Simulation summary

InGaSe₂, atomically thin sheet by HSE03 (remark: doubtful) → ionisation energy 6.2 eV
Zr₄S₅Se₃, atomically thin sheet by RPBE → ionisation energy 5.8 eV